Relaxed structures from a DFT study of the reaction Ti(NMe2)4 → Ti(NMe2)3* + NMe2* (dissociative adsorption) on bare Ta(110)

They can include metastable forms and reference structures, such as a clean host or a free molecule. Learned potentials proposed many of the starting structures, and made any amorphous part.

A slab (C8H24N4Ta64Ti), relaxed in r2SCAN+rVV10 with the first 32 atoms held:
101
Lattice="11.4097 0 0 -3.8032 10.7572 0 0 0 25" pbc="T T F"
Ta 0.951 1.345 6
Ta 3.803 1.345 6
Ta 6.656 1.345 6
Ta 9.508 1.345 6
Ta 0 4.034 6
Ta 2.852 4.034 6
Ta 5.705 4.034 6
Ta 8.557 4.034 6
Ta -0.951 6.723 6
Ta 1.902 6.723 6
Ta 4.754 6.723 6
Ta 7.606 6.723 6
Ta -1.902 9.412 6
Ta 0.951 9.412 6
Ta 3.803 9.412 6
Ta 6.656 9.412 6
Ta 0 0 8.329
Ta 2.852 0 8.329
Ta 5.705 0 8.329
Ta 8.557 0 8.329
Ta -0.951 2.689 8.329
Ta 1.902 2.689 8.329
Ta 4.754 2.689 8.329
Ta 7.606 2.689 8.329
Ta -1.902 5.379 8.329
Ta 0.951 5.379 8.329
Ta 3.803 5.379 8.329
Ta 6.656 5.379 8.329
Ta -2.852 8.068 8.329
Ta 0 8.068 8.329
Ta 2.852 8.068 8.329
Ta 5.705 8.068 8.329
Ta 0.966 1.334 10.637
Ta 3.814 1.339 10.635
Ta 9.513 1.354 10.618
Ta -0.007 4.027 10.618
Ta 2.854 4.034 10.649
Ta 5.699 4.044 10.635
Ta 8.551 4.038 10.618
Ta 7.595 6.725 10.635
Ta -1.893 9.405 10.635
Ta 6.656 9.412 10.65
Ta 6.651 1.336 10.667
Ta -0.945 6.73 10.667
Ta 1.885 6.725 10.661
Ta 4.744 6.731 10.706
Ta 0.965 9.403 10.705
Ta 3.796 9.427 10.662
Ta 8.542 0.055 12.833
Ta 7.62 2.71 12.843
Ta 0.893 5.375 12.833
Ta 9.493 5.359 12.843
Ta -0.948 10.755 12.825
Ta 11.387 0.022 12.882
Ta -0.952 2.691 12.885
Ta 1.875 2.704 12.882
Ta 4.739 2.701 12.852
Ta 3.827 5.25 12.945
Ta 6.659 5.376 12.886
Ta 5.833 8.089 12.946
Ta 8.541 8.078 12.851
Ta 2.809 8.097 12.994
Ta 0.015 8.101 13.202
Ta 1.875 10.73 13.202
H 4.996 9.07 14.846
H 2.612 5.713 14.852
N 3.402 7.676 15.135
N 5.812 0.16 15.414
H 4.329 5.778 15.401
H 5.5 7.432 15.411
N -0.118 7.914 15.414
H 7.943 0.076 15.518
H 0.67 5.932 15.519
C 3.339 6.261 15.504
C 4.716 8.207 15.503
Ti 1.734 8.857 15.598
H 4.897 2.055 15.695
H -2.21 8.145 15.695
H 3.781 0.693 15.787
H 7.248 1.663 15.834
H -1.058 6.059 15.834
H -1.297 9.652 15.786
C 7.099 0.586 15.99
C 4.789 1.017 16.046
C -0.092 6.558 15.99
C -1.267 8.593 16.045
H 2.979 6.066 16.519
H 4.777 8.621 16.515
H 7.131 0.372 17.068
H 4.91 1.025 17.136
H 0.12 6.6 17.068
H -1.235 8.478 17.136
N 2.092 8.605 17.514
H 0.369 9.822 17.702
H 3.792 7.405 17.855
C 1.106 9.303 18.319
C 3.023 7.948 18.399
H 0.549 8.612 18.972
H 1.572 10.06 18.969
H 2.512 7.229 19.059
H 3.531 8.672 19.057

A slab (C8H24N4Ta64Ti), relaxed in r2SCAN+rVV10 with the first 32 atoms held:
101
Lattice="11.4097 0 0 -3.8032 10.7572 0 0 0 25" pbc="T T F"
Ta 0.951 1.345 6
Ta 3.803 1.345 6
Ta 6.656 1.345 6
Ta 9.508 1.345 6
Ta 0 4.034 6
Ta 2.852 4.034 6
Ta 5.705 4.034 6
Ta 8.557 4.034 6
Ta -0.951 6.723 6
Ta 1.902 6.723 6
Ta 4.754 6.723 6
Ta 7.606 6.723 6
Ta -1.902 9.412 6
Ta 0.951 9.412 6
Ta 3.803 9.412 6
Ta 6.656 9.412 6
Ta 0 0 8.329
Ta 2.852 0 8.329
Ta 5.705 0 8.329
Ta 8.557 0 8.329
Ta -0.951 2.689 8.329
Ta 1.902 2.689 8.329
Ta 4.754 2.689 8.329
Ta 7.606 2.689 8.329
Ta -1.902 5.379 8.329
Ta 0.951 5.379 8.329
Ta 3.803 5.379 8.329
Ta 6.656 5.379 8.329
Ta -2.852 8.068 8.329
Ta 0 8.068 8.329
Ta 2.852 8.068 8.329
Ta 5.705 8.068 8.329
Ta 0.953 1.342 10.62
Ta 3.806 1.334 10.636
Ta 6.657 1.343 10.644
Ta 9.514 1.349 10.619
Ta -0.002 4.027 10.622
Ta 5.693 4.04 10.635
Ta 8.545 4.042 10.64
Ta -0.947 6.721 10.647
Ta 7.598 6.732 10.637
Ta -1.891 9.413 10.635
Ta 2.858 4.046 10.674
Ta 1.915 6.717 10.662
Ta 4.744 6.731 10.699
Ta 0.962 9.406 10.696
Ta 3.81 9.403 10.664
Ta 6.641 9.403 10.674
Ta 0.016 0.012 12.841
Ta 1.886 2.665 12.842
Ta 4.768 2.679 12.847
Ta 0.968 5.357 12.827
Ta 6.679 5.366 12.82
Ta 4.791 10.738 12.819
Ta 2.836 0.012 12.9
Ta 5.664 0.121 12.937
Ta 7.633 2.661 12.881
Ta 10.458 2.687 12.88
Ta -1.864 5.355 12.888
Ta -2.827 8.055 12.852
Ta -0.12 8.065 12.91
Ta 2.852 8.054 13.049
Ta 3.845 5.44 13.197
Ta 5.681 8.005 13.211
H 1.407 10.382 15.098
N 2.324 8.469 15.211
H 3.216 10.409 15.221
H 1.609 5.063 15.354
N 3.738 5.205 15.407
N 5.882 8.151 15.412
H 0.204 8.451 15.394
H 5.791 4.696 15.64
H 0.979 6.862 15.578
Ti 4 7.272 15.638
C 2.311 9.888 15.552
H 5.248 10.186 15.578
H 4.686 3.327 15.689
H 6.921 6.321 15.735
H 6.991 9.937 15.661
H 2.439 3.58 15.797
C 1.096 7.919 15.798
C 2.462 4.671 15.917
H 7.912 7.762 15.897
C 4.813 4.378 15.994
C 6.023 9.512 15.957
C 6.914 7.346 16.098
H 2.178 10.075 16.624
H 1.075 8.059 16.888
H 2.301 4.913 16.974
H 4.804 4.409 17.089
H 5.981 9.502 17.053
H 6.74 7.351 17.183
H 3.906 9.456 17.528
N 3.843 7.338 17.613
C 3.802 8.644 18.245
H 3.748 5.336 18.285
C 3.748 6.352 18.666
H 2.855 8.797 18.788
H 4.611 8.758 18.984
H 2.825 6.486 19.253
H 4.586 6.443 19.375

A slab (C8H24N4Ta64Ti), relaxed in r2SCAN+rVV10 with the first 32 atoms held:
101
Lattice="11.4097 0 0 -3.8032 10.7572 0 0 0 25" pbc="T T F"
Ta 0.951 1.345 6
Ta 3.803 1.345 6
Ta 6.656 1.345 6
Ta 9.508 1.345 6
Ta 0 4.034 6
Ta 2.852 4.034 6
Ta 5.705 4.034 6
Ta 8.557 4.034 6
Ta -0.951 6.723 6
Ta 1.902 6.723 6
Ta 4.754 6.723 6
Ta 7.606 6.723 6
Ta -1.902 9.412 6
Ta 0.951 9.412 6
Ta 3.803 9.412 6
Ta 6.656 9.412 6
Ta 0 0 8.329
Ta 2.852 0 8.329
Ta 5.705 0 8.329
Ta 8.557 0 8.329
Ta -0.951 2.689 8.329
Ta 1.902 2.689 8.329
Ta 4.754 2.689 8.329
Ta 7.606 2.689 8.329
Ta -1.902 5.379 8.329
Ta 0.951 5.379 8.329
Ta 3.803 5.379 8.329
Ta 6.656 5.379 8.329
Ta -2.852 8.068 8.329
Ta 0 8.068 8.329
Ta 2.852 8.068 8.329
Ta 5.705 8.068 8.329
Ta 3.817 1.335 10.638
Ta 6.666 1.339 10.635
Ta 0.955 1.354 10.619
Ta -0.006 4.039 10.619
Ta 2.844 4.027 10.617
Ta 5.704 4.035 10.65
Ta 8.55 4.046 10.636
Ta -0.963 6.726 10.634
Ta 0.96 9.405 10.636
Ta 9.504 1.337 10.667
Ta 1.907 6.73 10.667
Ta 4.738 6.726 10.661
Ta 7.595 6.731 10.708
Ta -1.901 9.413 10.65
Ta 3.817 9.403 10.705
Ta 6.649 9.429 10.663
Ta 5.707 0 12.825
Ta -0.014 0.058 12.835
Ta -0.939 2.712 12.843
Ta 0.936 5.359 12.844
Ta 3.746 5.378 12.828
Ta 2.83 0.022 12.884
Ta 1.899 2.691 12.886
Ta 4.723 2.704 12.882
Ta 7.588 2.704 12.851
Ta 6.678 5.254 12.947
Ta -1.897 5.38 12.885
Ta -2.723 8.093 12.946
Ta -0.015 8.078 12.852
Ta 5.661 8.097 12.996
Ta 2.869 8.102 13.205
Ta 4.729 10.733 13.2
H 7.854 9.075 14.831
H 5.456 5.724 14.896
N 6.259 7.683 15.137
N 8.665 0.17 15.411
H 7.194 5.784 15.364
H 8.356 7.45 15.435
N 2.732 7.923 15.417
H 10.797 0.085 15.515
H 3.522 5.942 15.536
C 6.207 6.269 15.513
C 7.57 8.223 15.503
Ti 4.584 8.866 15.599
H 7.756 2.069 15.691
H 0.637 8.15 15.688
H 6.636 0.709 15.783
H 10.103 1.673 15.829
H 1.793 6.068 15.842
H 1.546 9.659 15.779
C 9.953 0.596 15.986
C 7.645 1.031 16.041
C 2.758 6.569 16
C 1.578 8.601 16.041
H 5.904 6.078 16.548
H 7.621 8.662 16.506
H 9.985 0.384 17.065
H 7.765 1.04 17.132
H 2.964 6.617 17.079
H 1.604 8.489 17.132
N 4.943 8.625 17.515
H 3.208 9.828 17.686
H 6.659 7.451 17.867
C 3.945 9.316 18.309
C 5.88 7.986 18.405
H 3.389 8.623 18.961
H 4.4 10.08 18.96
H 5.377 7.263 19.068
H 6.375 8.721 19.061

A slab (C8H24N4Ta64Ti), relaxed in r2SCAN+rVV10 with the first 32 atoms held:
101
Lattice="11.4097 0 0 -3.8032 10.7572 0 0 0 25" pbc="T T F"
Ta 0.951 1.345 6
Ta 3.803 1.345 6
Ta 6.656 1.345 6
Ta 9.508 1.345 6
Ta 0 4.034 6
Ta 2.852 4.034 6
Ta 5.705 4.034 6
Ta 8.557 4.034 6
Ta -0.951 6.723 6
Ta 1.902 6.723 6
Ta 4.754 6.723 6
Ta 7.606 6.723 6
Ta -1.902 9.412 6
Ta 0.951 9.412 6
Ta 3.803 9.412 6
Ta 6.656 9.412 6
Ta 0 0 8.329
Ta 2.852 0 8.329
Ta 5.705 0 8.329
Ta 8.557 0 8.329
Ta -0.951 2.689 8.329
Ta 1.902 2.689 8.329
Ta 4.754 2.689 8.329
Ta 7.606 2.689 8.329
Ta -1.902 5.379 8.329
Ta 0.951 5.379 8.329
Ta 3.803 5.379 8.329
Ta 6.656 5.379 8.329
Ta -2.852 8.068 8.329
Ta 0 8.068 8.329
Ta 2.852 8.068 8.329
Ta 5.705 8.068 8.329
Ta 0.958 1.343 10.634
Ta 3.82 1.349 10.616
Ta 6.657 1.337 10.639
Ta 0.008 4.022 10.641
Ta 2.862 4.037 10.636
Ta 5.711 4.03 10.637
Ta 8.56 4.038 10.613
Ta 1.92 6.722 10.63
Ta 0.94 9.403 10.642
Ta 9.501 1.336 10.672
Ta -0.944 6.722 10.683
Ta 4.757 6.724 10.655
Ta 7.598 6.722 10.671
Ta -1.921 9.409 10.656
Ta 3.815 9.418 10.651
Ta 6.651 9.407 10.657
Ta 11.315 0.007 12.831
Ta 2.806 0.057 12.864
Ta -0.865 2.622 12.868
Ta 1.968 2.704 12.885
Ta 4.754 2.678 12.87
Ta 7.671 2.725 12.869
Ta 0.999 5.357 12.882
Ta 3.827 5.352 12.89
Ta 6.616 5.371 12.874
Ta 2.914 8.062 12.868
Ta 1.883 10.716 12.856
Ta 9.493 5.287 12.977
Ta -2.795 8.061 12.985
Ta -0.011 8.103 13.017
Ta 5.7 8.035 13.158
Ta 4.685 10.75 13.206
H 7.977 4.398 13.989
H -1.373 9.275 13.961
N -0.3 6.206 14.378
C -1.489 6.965 14.412
N 8.318 0.078 15.4
H -1.773 7.234 15.436
N 5.657 7.813 15.424
Ti 3.869 8.839 15.386
H 6.291 0.709 15.611
H 1.105 5.158 15.564
H 5.462 5.687 15.627
H 7.509 8.82 15.624
C 0.227 5.797 15.699
H 6.613 10.624 15.662
H 7.494 1.989 15.829
H 3.96 6.558 15.805
C 7.28 0.926 16.018
C 5.04 6.618 16.036
H 0.614 9.179 16.047
C 9.567 0.362 16.127
H 9.769 1.441 16.108
H 7.514 7.124 16.132
C 6.923 8.047 16.127
H -0.537 5.226 16.235
H 0.523 6.682 16.265
N 2.541 8.845 16.767
C 1.156 9.165 16.995
H 7.254 0.769 17.105
H 5.17 6.619 17.125
H 9.495 0.044 17.179
H 6.762 8.355 17.171
H 1.048 10.159 17.457
H 0.676 8.444 17.674
H 4.385 8.712 17.784
C 3.303 8.774 17.994
H 3.054 7.89 18.6
H 3.16 9.668 18.621

A slab (C8H24N4Ta64Ti), relaxed in r2SCAN+rVV10 with the first 32 atoms held:
101
Lattice="11.4097 0 0 -3.8032 10.7572 0 0 0 25" pbc="T T F"
Ta 0.951 1.345 6
Ta 3.803 1.345 6
Ta 6.656 1.345 6
Ta 9.508 1.345 6
Ta 0 4.034 6
Ta 2.852 4.034 6
Ta 5.705 4.034 6
Ta 8.557 4.034 6
Ta -0.951 6.723 6
Ta 1.902 6.723 6
Ta 4.754 6.723 6
Ta 7.606 6.723 6
Ta -1.902 9.412 6
Ta 0.951 9.412 6
Ta 3.803 9.412 6
Ta 6.656 9.412 6
Ta 0 0 8.329
Ta 2.852 0 8.329
Ta 5.705 0 8.329
Ta 8.557 0 8.329
Ta -0.951 2.689 8.329
Ta 1.902 2.689 8.329
Ta 4.754 2.689 8.329
Ta 7.606 2.689 8.329
Ta -1.902 5.379 8.329
Ta 0.951 5.379 8.329
Ta 3.803 5.379 8.329
Ta 6.656 5.379 8.329
Ta -2.852 8.068 8.329
Ta 0 8.068 8.329
Ta 2.852 8.068 8.329
Ta 5.705 8.068 8.329
Ta 6.673 1.347 10.618
Ta 0.957 1.352 10.634
Ta 3.804 1.354 10.63
Ta 9.522 1.355 10.633
Ta 0 4.036 10.642
Ta 2.848 4.028 10.623
Ta -0.967 6.723 10.638
Ta 1.891 6.719 10.639
Ta 4.762 6.721 10.648
Ta 7.596 6.704 10.63
Ta 3.796 9.402 10.648
Ta 5.7 4.02 10.652
Ta 8.562 4.032 10.676
Ta -1.895 9.433 10.653
Ta 0.941 9.406 10.696
Ta 6.66 9.404 10.689
Ta 5.767 0.052 12.849
Ta 3.86 5.388 12.845
Ta 8.399 8.063 12.757
Ta 4.769 10.755 12.843
Ta -0.007 0.056 12.872
Ta 7.644 2.589 12.898
Ta -0.938 2.696 12.902
Ta 1.886 2.704 12.894
Ta 4.707 2.703 12.878
Ta -1.779 5.376 12.883
Ta 0.958 5.388 12.922
Ta 2.829 8.011 12.852
Ta 2.867 0.067 12.977
Ta -0.083 8.038 13.017
Ta 6.688 5.296 13.095
Ta 5.615 8.027 13.226
N -0.389 9.482 14.693
H 1.703 9.942 14.936
H -2.42 9.05 15.115
N 6.738 4.959 15.314
Ti 4.907 5.945 15.335
N 5.283 7.996 15.435
H 7.355 2.928 15.535
H 5.586 3.174 15.499
H 3.156 8.055 15.514
C 0.771 9.826 15.525
H 8.229 6.444 15.587
C -1.484 9.242 15.651
C 6.53 3.6 15.844
H 3.957 9.617 15.817
H 8.756 4.795 15.92
H 7.333 8.163 15.919
H 2.1 4.274 15.982
C 7.915 5.496 16.02
C 4.026 8.534 15.987
H 4.406 -0.001 16.08
H 1 9.02 16.238
H 6.388 9.623 16.21
H -1.26 8.38 16.295
C 6.372 8.528 16.267
H -1.652 10.125 16.284
N 3.789 5.251 16.71
H 6.52 3.607 16.944
C 2.567 4.52 16.935
H 7.715 5.633 17.094
H 3.961 8.342 17.068
H 6.244 8.239 17.321
H 2.757 3.583 17.481
H 1.854 5.11 17.531
H 5.409 6.134 17.738
C 4.465 5.6 17.942
H 4.731 4.711 18.534
H 3.861 6.262 18.58

A slab (C8H24N4Ta64Ti), relaxed in r2SCAN+rVV10 with the first 32 atoms held:
101
Lattice="11.4097 0 0 -3.8032 10.7572 0 0 0 25" pbc="T T F"
Ta 0.951 1.345 6
Ta 3.803 1.345 6
Ta 6.656 1.345 6
Ta 9.508 1.345 6
Ta 0 4.034 6
Ta 2.852 4.034 6
Ta 5.705 4.034 6
Ta 8.557 4.034 6
Ta -0.951 6.723 6
Ta 1.902 6.723 6
Ta 4.754 6.723 6
Ta 7.606 6.723 6
Ta -1.902 9.412 6
Ta 0.951 9.412 6
Ta 3.803 9.412 6
Ta 6.656 9.412 6
Ta 0 0 8.329
Ta 2.852 0 8.329
Ta 5.705 0 8.329
Ta 8.557 0 8.329
Ta -0.951 2.689 8.329
Ta 1.902 2.689 8.329
Ta 4.754 2.689 8.329
Ta 7.606 2.689 8.329
Ta -1.902 5.379 8.329
Ta 0.951 5.379 8.329
Ta 3.803 5.379 8.329
Ta 6.656 5.379 8.329
Ta -2.852 8.068 8.329
Ta 0 8.068 8.329
Ta 2.852 8.068 8.329
Ta 5.705 8.068 8.329
Ta 6.673 1.347 10.618
Ta 0.958 1.352 10.635
Ta 3.804 1.354 10.63
Ta 9.524 1.356 10.634
Ta 0.001 4.036 10.642
Ta 2.848 4.027 10.623
Ta -0.967 6.723 10.639
Ta 1.891 6.719 10.639
Ta 4.763 6.721 10.648
Ta 7.596 6.704 10.63
Ta 3.797 9.401 10.648
Ta 5.7 4.02 10.653
Ta 8.562 4.032 10.676
Ta -1.895 9.432 10.654
Ta 0.941 9.406 10.694
Ta 6.661 9.404 10.689
Ta 5.766 0.051 12.845
Ta 3.861 5.387 12.844
Ta 8.402 8.062 12.757
Ta 4.771 10.755 12.841
Ta -0.006 0.056 12.873
Ta 7.644 2.589 12.899
Ta -0.936 2.696 12.902
Ta 1.889 2.704 12.895
Ta 4.71 2.703 12.877
Ta -1.779 5.375 12.882
Ta 0.959 5.388 12.922
Ta 2.828 8.012 12.852
Ta 2.864 0.066 12.978
Ta -0.076 8.04 13.016
Ta 6.691 5.298 13.098
Ta 5.616 8.029 13.223
N -0.401 9.477 14.694
H 1.677 9.986 14.959
H -2.428 9.007 15.095
N 6.733 4.971 15.32
Ti 4.902 5.955 15.334
N 5.272 8.009 15.428
H 7.344 2.939 15.546
H 5.575 3.189 15.511
H 3.144 8.083 15.485
C 0.746 9.835 15.539
H 8.226 6.453 15.592
C -1.5 9.214 15.64
H 3.954 9.64 15.795
C 6.521 3.614 15.855
H 8.75 4.804 15.927
H 7.317 8.166 15.934
H 2.038 4.381 15.974
C 7.91 5.506 16.027
C 4.012 8.556 15.966
H 0.551 10.752 16.107
H 0.987 9.023 16.242
H 6.378 9.633 16.209
H -1.267 8.355 16.285
C 6.355 8.537 16.269
H -1.693 10.092 16.273
N 3.764 5.288 16.705
C 2.516 4.603 16.928
H 6.513 3.624 16.955
H 3.933 8.362 17.046
H 7.711 5.645 17.101
H 6.214 8.253 17.323
H 2.672 3.655 17.466
H 1.828 5.215 17.531
H 5.408 6.124 17.736
C 4.449 5.615 17.938
H 4.692 4.717 18.526
H 3.863 6.292 18.579

A slab (C8H24N4Ta64Ti), relaxed in r2SCAN+rVV10 with the first 32 atoms held:
101
Lattice="11.4097 0 0 -3.8032 10.7572 0 0 0 25" pbc="T T F"
Ta 0.951 1.345 6
Ta 3.803 1.345 6
Ta 6.656 1.345 6
Ta 9.508 1.345 6
Ta 0 4.034 6
Ta 2.852 4.034 6
Ta 5.705 4.034 6
Ta 8.557 4.034 6
Ta -0.951 6.723 6
Ta 1.902 6.723 6
Ta 4.754 6.723 6
Ta 7.606 6.723 6
Ta -1.902 9.412 6
Ta 0.951 9.412 6
Ta 3.803 9.412 6
Ta 6.656 9.412 6
Ta 0 0 8.329
Ta 2.852 0 8.329
Ta 5.705 0 8.329
Ta 8.557 0 8.329
Ta -0.951 2.689 8.329
Ta 1.902 2.689 8.329
Ta 4.754 2.689 8.329
Ta 7.606 2.689 8.329
Ta -1.902 5.379 8.329
Ta 0.951 5.379 8.329
Ta 3.803 5.379 8.329
Ta 6.656 5.379 8.329
Ta -2.852 8.068 8.329
Ta 0 8.068 8.329
Ta 2.852 8.068 8.329
Ta 5.705 8.068 8.329
Ta 3.815 1.34 10.623
Ta 6.674 1.344 10.636
Ta 0.957 1.351 10.638
Ta -0.004 4.049 10.629
Ta 2.849 4.038 10.636
Ta 8.556 4.026 10.612
Ta 1.913 6.736 10.64
Ta 4.747 6.72 10.642
Ta 7.591 6.724 10.639
Ta 0.948 9.387 10.638
Ta 6.654 9.413 10.641
Ta 9.504 1.332 10.654
Ta 5.71 4.03 10.657
Ta -0.944 6.744 10.694
Ta -1.906 9.41 10.687
Ta 3.806 9.409 10.687
Ta 11.393 0 12.839
Ta -0.946 2.69 12.837
Ta 1.006 5.424 12.821
Ta 5.692 8.082 12.842
Ta 2.83 0.1 12.859
Ta 4.723 2.649 12.892
Ta 1.906 2.707 12.893
Ta 7.602 2.722 12.868
Ta 3.852 5.306 12.869
Ta 9.514 5.301 12.87
Ta 6.674 5.398 12.886
Ta 1.934 10.655 12.857
Ta 8.536 8.025 12.978
Ta 0 8.119 13.082
Ta 8.531 0.028 13.163
Ta 2.872 8.021 13.19
N -1.487 8.002 14.75
H -1.288 5.875 15.039
H -1.622 10.1 15.178
N 8.445 0.324 15.385
H 7.406 2.184 15.437
N 2.887 8.005 15.44
Ti 2.841 10.068 15.388
C -1.588 6.79 15.584
H 4.98 7.68 15.648
H 0.795 7.993 15.71
C -1.664 9.128 15.687
H 9.159 2.291 15.753
H 5.976 9.479 15.805
H 3.996 1.309 15.909
C 8.258 1.686 15.917
H 1.577 6.413 15.941
H 10.459 0.333 16.034
H 3.977 6.286 16.032
H 8.808 6.654 15.973
C 4.04 7.38 16.111
C 1.68 7.494 16.108
H -2.643 9.076 16.185
C 5.748 10.483 16.156
H -0.894 6.836 16.436
H -0.881 9.124 16.458
N 5.501 0.099 16.69
C 4.425 1.039 16.876
H 8.048 1.66 16.996
H 4.063 7.641 17.182
H 1.722 7.675 17.192
H 5.506 10.452 17.23
H 4.778 1.959 17.366
H 3.627 0.617 17.508
H 3.136 9.749 17.776
C 2.277 10.423 17.946
H 6.456 0.508 18.546
H 1.562 9.858 18.563
